DFT results

C2SiZr (R3m, rhombohedral), +2.25% [0001] uniaxial strain, lateral dimensions fixed; HSE06@PBE; calculated band gap E_g: 1.72 eV
β-cristobalite-type GeO2 (I-42d, tetragonal); LDA; calculated band gap E_g: 3.82 eV [measured: GeO2 (rutile, P42/mnm): band gap 4.68 eV]